Simulation summary

When a monoclinic InCdAgSe$_{3}$(13$\bar{3}$) slab in Cc is calculated with r2SCAN+rVV10, the E$_{surf}$ is 0.46 J m⁻².
We ran r2SCAN meta-GGA on the (010) surface of OsSe2 in Pnnm and found that its E$_{surf}$ is 1.30 J m⁻².